According to optB88-vdW, Zn substituting for Al in TiCu2Al in Fm-3m (1 in 8) (remark: doubtful: it includes the strain energy of another functional's geometry) has a substitutional energy of 0.29 eV.

According to r2SCAN+SOC, Au at the Pd position (site 1 of 3) in Sr2Pd4ZnP3 in C222, orthorhombic (site fraction 1/12) (remark: doubtful: it includes the strain energy of another functional's geometry) has a substitutional energy of 0.72 eV.

According to DFT-PBEsol, Li at the Mg position (next to 12 Mg) in Mg14CuBi in P-6m2, hexagonal (site fraction 1/28) has a substitutional energy of -0.20 eV.

According to hybrid DFT (HSE06), Pb at the Ge position in GeSb4Se4 in P-3m1, trigonal (site fraction 1/4) (remark: doubtful: it includes the strain energy of another functional's geometry) has a substitutional energy of -0.73 eV.

At the optB88-vdW level, Sb at the Ge position in YPdZnGe2 in I-4m2, tetragonal (site fraction 1/10) (remark: doubtful: it includes the strain energy of another functional's geometry) shows a substitutional energy of 0.62 eV.

According to hybrid DFT (HSE06), In at the Sn position in Zr5SnSb2 in C2/c, monoclinic (site fraction 1/4) has a substitutional energy of 0.37 eV.

According to DFT-PBEsol, La at the Ra position in rock-salt radium oxide (site fraction 1/16) (remark: doubtful) has a substitutional energy of -1.21 eV.

At the DFT (r2SCAN) level, Mg substituting for Zn in Ti2TaZn6 in P6/mmm (1 in 18) shows a substitutional energy of 0.98 eV.

At the PET-OMAD-S (machine-learned potential) level, Zn substituting for Al (site 5 of 5) in In2GaAl5As8 in Pm (1 in 10) shows a substitutional energy of 0.85 eV.

At the DFT-PBEsol level, Ca at the Mg position in MgAg2Zn in Fm-3m, cubic (site fraction 1/8) shows a substitutional energy of 0.26 eV.

According to hybrid DFT (HSE06), Br at the Se position (site 1 of 4) in GeBi4Se7 in P-3m1, trigonal (site fraction 1/21) (remark: doubtful: it includes the strain energy of another functional's geometry) has a substitutional energy of 0.40 eV.

According to DFT (LDA), In at the Al position (site 1 of 3) in Ni4AuAl3 in P4/mmm, tetragonal (site fraction 1/12) (remark: doubtful: it includes the strain energy of another functional's geometry) has a substitutional energy of 1.86 eV.

At the DFT-PBEsol level, Ga at the In position in damiaoite (PtIn2) (site fraction 1/16) shows a substitutional energy of 0.07 eV.

According to DFT-PBEsol, Y at the In position in wolframite-type indium orthotantalate (site fraction 1/4) has a substitutional energy of -5.30 eV.

According to r2SCAN+rVV10, P substituting for Se (next to 2 Pb and 3 Sn) in PbSnSSe in Cm (1 in 6) has a substitutional energy of 1.78 eV.

According to hybrid DFT (HSE06), Co substituting for Ca in CaSnO3 in R-3 (1 in 8) (remark: doubtful: it includes the strain energy of another functional's geometry) has a substitutional energy of 3.79 eV.

At the r2SCAN+rVV10 level, Fe at the Mo position in TiNbMo2 in P4/mmm, tetragonal (site fraction 1/16) shows a substitutional energy of 0.23 eV.

According to DFT-PBEsol, Au at the Cd position (site 2 of 3) in ScCd3InO6 in R3m, rhombohedral (site fraction 1/12) (remark: doubtful: the cell isn't fully relaxed) has a substitutional energy of 3.38 eV.

At the DFT (r2SCAN) level, Nb substituting for Zn in stannite Cu2ZnSiTe4 in I-42m (1 in 4) shows a substitutional energy of 1.95 eV.

According to hybrid DFT (HSE06), In at the Zn position (site 1 of 2) in Zn2SnSiAs4 in I-4, tetragonal (site fraction 1/8) (remark: doubtful: it includes the strain energy of another functional's geometry) has a substitutional energy of 1.27 eV.

According to r2SCAN+SOC, Ga substituting for Si in Rh2CuSi in P4/mmm (1 in 8) (remark: doubtful: it includes the strain energy of another functional's geometry) has a substitutional energy of 0.60 eV.

At the PET-OMat-S (machine-learned potential) level, Bi at the Sn position in stannic sulfide in I-42d, tetragonal (site fraction 1/10) shows a substitutional energy of 1.54 eV.

At the hybrid DFT (HSE06) level, Ru at the Si position in CrB-type scandium monosilicide (site fraction 1/14) (remark: doubtful: it includes the strain energy of another functional's geometry) shows a substitutional energy of 1.11 eV.

According to PET-OMat-S (machine-learned potential), Ni at the Sn position in Cu3Sn in P6_3/mmc, hexagonal (site fraction 1/6) has a substitutional energy of 0.46 eV.